Simulation summary

Q: What does HISS give for interstitial H near the a-Al2O3/a-InGa3Zn2O8 interface (host a-InGa3Zn2O8, depth from interface 2: 0.1 Å, bonded neighbors: 1 O at q = +1, 1 Ga and 1 In at q = -1) (remark: one site in one model; shallow levels aren't counted; includes a wider rearrangement of the stack)?
A: The equilibrium charge state over the entire bandgap of amorphous InGa3Zn2O8 is 1 e.

Task: estimate the HSE result for interstitial H near the a-HfO2/a-InGa3Zn2O8 interface (host a-InGa3Zn2O8, depth from interface 1: 6.3 Å, bonded neighbors: 1 O at q = +1, 1 Ga and 1 Zn at q = -1) (remark: one site in one model; shallow levels aren't counted; includes a wider rearrangement of the stack).
Answer: equilibrium charge state over the entire bandgap of amorphous InGa3Zn2O8 1 e